DFT results

Q: What does HSE06 give for LiSi₂BO₆ (P2₁)?
A: The theoretical band gap is 7.61 eV.

Task: estimate the HSE06 result for CsK₅I₆ (C2/m).
Answer: theoretical band gap 4.96 eV

Q: What does r2SCAN give for Ag2Au5 (C2/c)?
A: The theoretical band gap is 0.00 eV.

Task: estimate the r2SCAN result for LiLu₂Se₃ (Immm).
Answer: theoretical band gap 0.00 eV

Q: What does HSE06 give for elpasolite Cs₂KCeF₆?
A: The theoretical band gap is 3.69 eV.

Task: estimate the HSE06 result for CsCrP₂S₇ (C2).
Answer: theoretical band gap 3.10 eV

Task: estimate the HSE06 result for AgS₂ (P2/c).
Answer: theoretical band gap 0.00 eV

Task: estimate the HSE06 result for Ba₂CrSe₃ (Pnma).
Answer: theoretical band gap 0.83 eV

Task: estimate the HSE06 result for Au(SeO₃)Cl (P1̄).
Answer: theoretical band gap 2.76 eV

Q: What does HSE06 give for Li₆TeO₆ (R3̄)?
A: The theoretical band gap is 5.04 eV.

Measurements on CaCuO2 (P4/mmm) find a band gap of 1.5 eV.
Task: estimate the r²SCAN+U result for CaCuO2 (P21/m).
Answer: theoretical band gap 1.67 eV

Q: What does HSE06 give for GdHSe (P6̄m2)?
A: The theoretical band gap is 2.34 eV.

Task: estimate the HSE06 result for KIn5S8 (C2/m).
Answer: theoretical band gap 2.33 eV

Measurements on CuInS2 (I-42d) find a band gap of 1.54 eV (direct).
Q: What does HSE06 give for chalcopyrite CuInS₂?
A: The theoretical band gap is 1.20 eV.

Task: estimate the HSE06 result for Ag₅Au₂Bi (Immm).
Answer: theoretical band gap 0.00 eV

Q: What does HSE06 give for K2P2S6 (Immm)?
A: The theoretical band gap is 2.63 eV.